{"formula": "tetragonal CaY₂As₂", "sg": "P4/mbm, tetragonal", "case": "(100) surface, t_film = 7.8 Å", "xc": "DFT-r2SCAN", "remark": "doubtful: the gap is so narrow that the bands may be crossed or inverted", "calculated smallest valence-to-conduction band gap at the same k-point [eV]": 0.147}
{"formula": "VCr", "sg": "Imma", "case": "(110) surface, 5.8 Å film", "xc": "OFR2", "remark": "doubtful: it includes the strain energy of another functional's geometry", "surface energy per unit area [J/m^2]": 3.49}
{"formula": "hexagonal CeSn", "sg": "P6₃/mmc, hexagonal", "case": "(101̄0) surface, t_film = 15.1 Å", "xc": "DFT-r2SCAN", "calculated band gap [eV]": 0.00}
{"formula": "triclinic YAu₈Al₄", "sg": "P1̄, triclinic", "xc": "DFT-r2SCAN", "density of electronic states g(E) within roughly 0.4 eV on either side of the Fermi level [states/eV per atom]": 0.323}
{"formula": "YTiIr2Al", "sg": "I-4m2", "case": "neutral Ir vacancy, 25-atom cell, from the pure elements", "xc": "rVV10+SOC", "formation energy E_f [eV]": 2.96}
{"formula": "trigonal ordered Na₀.₅Li₀.₅BeAs", "sg": "P3̄m1, trigonal", "case": "(112̄0) surface, t_film = 7.6 Å", "xc": "TPSS", "calculated band gap [eV]": 1.44}
{"formula": "HgZn3STe3", "sg": "Amm2", "case": "neutral Zn-on-Hg antisite, 32-atom cell, from the pure elements", "xc": "MS2", "remark": "doubtful: it includes the strain energy of another functional's geometry", "formation energy E_f [eV]": -0.55}
{"formula": "monoclinic ordered Sc₀.₅In₀.₅N", "sg": "Pm, monoclinic", "xc": "DFT-r2SCAN", "unit cell dimension a [angstrom]": 5.629, "cell parameter along the b axis [angstrom]": 3.258, "lattice parameter c [angstrom]": 7.904}
{"formula": "monoclinic CuIn₃", "sg": "P2₁/m, monoclinic", "case": "(010) surface, t_film = 11.8 Å", "xc": "DFT-HSE06", "density of electronic states g(E) within roughly 0.2 eV on either side of the Fermi level [states/eV per atom]": 0.367}
{"formula": "hexagonal Bi₂Si₃O₉", "sg": "P6₃/m, hexagonal", "case": "Ti_Bi center, 1 of 4 replaced", "xc": "DFT-HSE06", "unit cell dimension a [angstrom]": 6.764, "lattice parameter c [angstrom]": 9.613, "mean dopant–neighbour distance over the 3 closest atoms [angstrom]": 1.900, "change in average atomic volume [%]": -2.857}
{"formula": "rhombohedral Zr₂AlN", "sg": "R3̄m, rhombohedral", "case": "neutral Vac_Zr center, relative to the pure elements, supercell of 52 atoms", "xc": "r2SCAN+SOC", "remark": "doubtful", "formation energy E_f [eV]": 2.97}
{"formula": "trigonal SnGe₅Se₅Te", "sg": "P3m1, trigonal", "case": "neutral Ge_Te center, relative to the pure elements, supercell of 48 atoms", "xc": "optPBE-vdW", "remark": "doubtful: it includes the strain energy of another functional's geometry", "formation energy E_f [eV]": 0.83}
{"formula": "rhombohedral TiCoAl₂", "sg": "R3m, rhombohedral", "case": "(112̄0) surface, t_film = 4.3 Å", "xc": "DFT-r2SCAN", "vacuum work function [eV]": 3.91}
{"formula": "Li2O", "sg": "Fm-3m", "case": "Be substituting for Li, 1 in 32", "xc": "DFT-HSE06", "calculated electronic gap between occupied and empty levels [eV]": 0.000}
{"formula": "monoclinic ordered Hf₀.₅Zr₀.₅SnS₄", "sg": "C2/m, monoclinic", "xc": "DSH+SOC", "calculated width of the largest electronic gap close to EF [eV]": 1.452, "calculated electronic gap between occupied and empty levels [eV]": 1.452}
{"formula": "monoclinic Pd₃AuCu", "sg": "C2/c, monoclinic", "case": "(001) surface, t_film = 6.7 Å", "xc": "DFT-PBEsol", "density of electronic states g(E) within roughly 0.2 eV on either side of the Fermi level [states/eV per atom]": 1.363}
{"formula": "rhombohedral MgVI₄", "sg": "R3̄m, rhombohedral", "xc": "r2SCAN+rVV10", "largest local magnetic moment (spin contribution) [μB]": 2.820}
{"formula": "CdHg2STe2", "sg": "Imm2", "case": "(100) surface, 4.5 Å film", "xc": "DFT-HSE06", "calculated band gap [eV]": 1.70}
{"formula": "tetragonal Ti₄MoN₄", "sg": "I4/m, tetragonal", "case": "(101) surface, t_film = 10.7 Å", "xc": "WC", "vacuum work function [eV]": 2.52}
{"formula": "Ti4MoBi", "sg": "C2/m", "case": "(010) surface, 3.4 Å film", "xc": "DFT-HSE06", "calculated band gap [eV]": 0.00}
{"formula": "cubic CrMn₂Si", "sg": "Fm3̄m, cubic", "case": "(110) surface, t_film = 7.8 Å", "xc": "DFT-r2SCAN", "remark": "doubtful", "net spin moment [μB per atom]": 0.43}
{"formula": "Cu2RhI6", "sg": "R-3", "xc": "DFT (LDA)", "V/N [A^3/atom]": 27.1}
{"formula": "trigonal RhGe₄", "sg": "P3₁21, trigonal", "xc": "DFT-HSE06", "density of electronic states g(E) within roughly 0.4 eV on either side of the Fermi level [states/eV per atom]": 0.196}
{"formula": "YLu3W4N12", "sg": "C2", "xc": "DFT-PBEsol", "formation energy [eV per atom]": -1.05}
{"formula": "tetragonal Hf₃Si", "sg": "I4/mmm, tetragonal", "case": "(100) surface, t_film = 6.2 Å", "xc": "SCAN+rVV10", "density of electronic states g(E) within roughly 0.2 eV on either side of the Fermi level [states/eV per atom]": 1.169}
{"formula": "Mg3In2Ga", "case": "(010) film, about 14 Å thick ({110} on the underlying tetragonal axes), with Ge for the outermost Ga", "xc": "DFT-PBEsol", "remark": "doubtful", "density of electronic states g(E) within roughly 0.2 eV on either side of the Fermi level [states/eV per atom]": 0.389}
{"formula": "zinc-blende CdS", "sg": "F-43m", "case": "Zr substituting for Cd, 1 in 16", "xc": "r2SCAN+D3(BJ)", "remark": "doubtful: the moment doesn't fit the electron count, so bands are partly filled on this k-mesh", "total spin magnetic moment of the cell [μB]": 1.279, "largest local magnetic moment (spin contribution) [μB]": 0.721}
{"formula": "trigonal Sn₃Ge₂Si₇", "sg": "P3m1, trigonal", "case": "C_Si center (site 7 of 7), 1 of 21 replaced", "xc": "SevenNet-0 (machine-learned potential)", "substitution energy E_sub [eV]": 1.65}
{"formula": "Ti4Ga2AlGe5", "sg": "C2", "case": "Hf substituting for Ti (12-fold site), 1 in 16", "xc": "DFT-PBEsol", "substitution energy E_sub [eV]": -0.18}
{"formula": "SrMg2WN4", "sg": "Pmn21", "case": "neutral Mg vacancy, 32-atom cell", "xc": "MS0", "total spin magnetic moment of the cell [μB]": 2, "largest local magnetic moment (spin contribution) [μB]": 0.359}
{"formula": "PtNi3Si4", "sg": "P21/m", "xc": "r2SCAN+SOC", "density of electronic states g(E) within roughly 0.4 eV on either side of the Fermi level [states/eV per atom]": 0.278}
{"formula": "Sr3HfAl2O9", "sg": "P-3m1", "case": "neutral Sr vacancy (site 2 of 2), 45-atom cell", "xc": "WC", "density of electronic states g(E) within roughly 0.4 eV on either side of the Fermi level [states/eV per atom]": 0.674}